First-principles data

Ag4Na4SeSTe2 [I4mm, No. 107] (+1.2% biaxial strain in the (001) plane) was studied in r2SCAN meta-GGA, where its unit cell dimension a equals 6.219 angstrom, its c equals 14.54 angstrom, its theoretical density equals 5.255 g/cm^3, its ⟨d_NN⟩ equals 2.857 angstrom, its shortest Ag–neighbor distance in the first coordination shell equals 2.723 angstrom and its distance from Ag to its farthest first-shell neighbor equals 3.161 angstrom.
Within DFT (PBEsol), Al2RuWTi [I4mm, No. 107] is found to have an atomic volume of 15 Å³ per atom.
Within DFT (PBE), Al2NiCo [P2/m, No. 10] (+1.5% biaxial strain in the (010) plane) is found to have a computed band gap of 0.0 eV.
Within PET-OMat-S (machine-learned potential), ZrRuNiSi2 [I-4m2] is found to have a Voigt–Reuss–Hill shear modulus of 79.87 GPa, an isotropic Young's modulus in the Voigt–Reuss–Hill (VRH) scheme of 207.9 GPa, a C11 of 252.5 GPa, a C12 of 138.6 GPa, a C13 of 123.7 GPa and a C33 of 293.6 GPa.
NaKMnF4 [I4mm] was studied in PBEsol+U, where its harmonic mean of the directional hole effective masses equals 1.099 m0 and its largest on-site spin moment equals 4.633 μB.
rutile iron difluoride was studied in DFT (PBEsol) (remark: doubtful), where its aggregate shear-wave velocity V_S equals 2.580 km s⁻¹ and its elastic Debye temperature θ_D equals 379.2 K. Experimentally, FeF2 (P42/mnm) has a Debye temperature of 298 K.
Within DFT (PBEsol), a nanosheet of dibismuth tritelluride (-1% biaxial strain in its plane) is found to have an ionization potential of 5.3 eV.
PtHf3S8 [P2/m, No. 10] was studied in LDA+U, where its harmonic mean of the directional hole effective masses equals 0.571 m0.